Calculated properties

orthorhombic TaW₂C₂ (tantalum tungsten carbide) (space group Immm, no. 71) by HSE06 => volume 11.9 Å³/atom
BaPt2Cu2 (space group I4/mmm) by SevenNet-0 (machine-learned potential) => formation energy -0.34 eV/atom
orthorhombic Ga₄AlP₅ (gallium aluminum phosphide) (space group Imm2, no. 44) by r2SCAN => lattice constant a 3.860 Å, lattice constant b 19.30 Å, lattice constant c 5.456 Å, density 3.765 g/cm³, mean distance to the nearest neighbour 2.361 Å, mean distance from Ga to its 4 nearest neighbours 2.363 Å
tetragonal intermetallic Rh₂NiZn₄ (space group I4/mmm, no. 139) by r2SCAN => density of states within about 0.2 eV of the Fermi level 0.179 states/eV per atom
Li3CeBi2 (space group P-3m1), +0.75% biaxial strain in the (10-10) plane by PBEsol (remark: without LO-TO splitting) => highest zone-center phonon 366 cm-1
orthorhombic intermetallic Hg₂Al (space group Cmmm, no. 65) by SCAN+rVV10 (remark: doubtful: it relaxed to a cell whose proportions differ from the given one's by over 8%) => density of states within about 0.2 eV of the Fermi level 0.348 states/eV per atom
trigonal Mo4 S2 Se5 Te1 (space group P3m1, no. 156) by rVV10 => elastic constant C44 10.57 GPa, Poisson's ratio (Hill average) 0.265
GaAlN2 (space group R3m), +3.6% biaxial strain in the (0001) plane, other dimensions held by PBEsol => energy relative to the unstrained cell 39.47 meV/atom, mean in-plane stress, positive in tension 15.31 GPa